Task: estimate the HSE06 result for the Cu2GaGeLa (100) surface [P4/nmm] (4.2 Å film) (remark: doubtful: it includes the strain energy of another functional's geometry).
Answer: surface energy 1.32 J/m2

Q: What does r2SCAN give for the Co5MoTi6 (001) surface [Immm] (18.8 Å film) (remark: doubtful)?
A: The work function is 4.28 eV.

Task: estimate the optB88-vdW result for substitutional S on the Se site (SSe) (site 7 of 8) in ordered TaW0.5Mo0.5Se4 [P1] (1 in 16) (remark: doubtful: the cells may differ in a second way, such as a distortion that only some of them made, so their differences needn't come from the stated change).
Answer: density of states within about 0.4 eV of the Fermi level 0.451 states/eV per atom

Task: estimate the HSE06 result for a neutral In-on-Fe antisite defect (InFe) in FeIn2O4 [I41/amd] (28-atom cell).
Answer: net spin moment of the cell 11.91 μB and largest spin moment on one atom 3.525 μB

Q: What does mBEEF give for Ag2Au [I4/mmm]?
A: The density of states within about 0.4 eV of the Fermi level is 0.267 states/eV per atom.

Task: estimate the PBEsol result for the BiRhSr (010) surface [P21/m] (4.5 Å film).
Answer: work function 3.23 eV

Q: What does RS-DDH give for the neutral Ge vacancy (VGe) in BaGeP2 [I-42d] (32-atom cell)?
A: The calculated widest gap near the Fermi level is 0.408 eV and the calculated gap between filled and empty levels is 0.211 eV.

Task: estimate the mBEEF result for a neutral Se vacancy (next to 2 As) in BaAs2Te2Se6 [P-1] (33-atom cell, from the pure elements) (remark: doubtful: it includes the strain energy of another functional's geometry).
Answer: defect formation energy 0.83 eV

Q: What does r2SCAN give for the Nb4Sn2V (0001) surface [R-3m] (13.1 Å film)?
A: The work function is 4.01 eV.

Task: estimate the r2SCAN result for the Ge2Ni6Si (10-10) surface [P-62m] (11.1 Å film).
Answer: work function 4.91 eV

Q: What does HSE06 give for Cs2ThIBr5 [I4mm]?
A: The calculated band gap is 4.86 eV.

Q: What does PBEsol give for the AlGaSe4Sr (100) surface [P4/nbm] (11.5 Å film)?
A: The ionization energy is 5.99 eV.

Q: What does rVV10 give for Ti substituting for Hf in HfS3 [P21/m] (1 in 8)?
A: The substitution energy is 0.90 eV.

Task: estimate the PBEsol result for Ba8Fe3GaSe4 [Cm].
Answer: volume 34.7 Å³/atom

Task: estimate the HSE06 result for the (100) surface of ScZrIn [I4mm] (4.9 Å film).
Answer: calculated band gap 0.00 eV

Task: estimate the PET-MAD-S 1.6 (machine-learned potential) result for the AgInS3Ti (010) surface [Cmcm] (15.1 Å film).
Answer: surface energy 0.45 J/m2